Computed values

monoclinic arsenic(III) selenide (space group P21/c), lithium interstitial by DD-RSH-CAM -> distance from the Li atom to its nearest neighbour, Se (charge +1) 2.64 Å